Simulation summary

compound, symmetry, method, cell volume per atom [A^3/atom]
trigonal PaTlKCl₆, #163, r2SCAN+rVV10, 34
orthorhombic UCm₃O₇, #63, r2SCAN+U, 15
rhombohedral Al₂Ni₇La₃, #166, DFT-r2SCAN, 16
Y8As3PTe3, R-3m, r2SCAN+rVV10, 28
tetragonal CuCs₂Cl₂F₄, #139, DFT-r2SCAN, 21
rhombohedral BiLi₂CsI₆, #148, r2SCAN+rVV10, 45
orthorhombic Ga₃V₂Ti₂, #65, DFT-r2SCAN, 15
trigonal Nb₂LiNaTe₄, #164, DFT-r2SCAN, 24
C32H32N2, P-1, r2SCAN+rVV10, 8
rhombohedral In₂Mg₁₅Ba₂, #166, DFT-r2SCAN, 26
orthorhombic Mn₃Cr₁₃, #38, DFT-r2SCAN, 13
triclinic CdAg₂F₆, #2, DFT-r2SCAN, 14
monoclinic Ru₂Ca₂BP₂, #12, DFT-r2SCAN, 18
tetragonal Rh₉CoMg₂, #123, DFT-r2SCAN, 14
ZrNi4Pd, F-43m, DFT-r2SCAN, 13
tetragonal Bi₂In₂Ca, #139, r2SCAN+rVV10, 31